First-principles data

DFT-r2SCAN predicts that Ru2As3P (Pm) has an electron DOS mass m_de of 1.4 mₑ, a N_C (300 K) of 4.3e+19 cm⁻³, an energy of the next conduction band above the lowest one of 0.29 eV, a hole mass of 0.32 mₑ, a hole DOS effective mass of 0.53 mₑ and a valence-band effective DOS at 300 K of 9.8e+18 cm⁻³.

DFT-r2SCAN gives Zr2TaAl (Pmmm) a Zr 4d projected DOS at the Fermi level (states/eV per Zr atom) of 0.69, a Ta 5d projected DOS at the Fermi level (states/eV per Ta atom) of 0.87 and an Al 3p projected DOS at the Fermi level (states/eV per Al atom) of 0.45.

r²SCAN+SOC predicts that zircon-type PbThV2O8 (I-4m2) has an energy separation of the spin-split valence bands of 31 meV and an energy separation of the spin-split conduction bands of 0.00 meV.

DFT-r2SCAN gives F7 Fr1 Hg3 (C2/m) an electron m* at 15° relative to [10−1] of 0.41 mₑ, a conduction-band effective mass along b of 0.42 mₑ and an electron m* at 3° relative to [101] of 0.46 mₑ.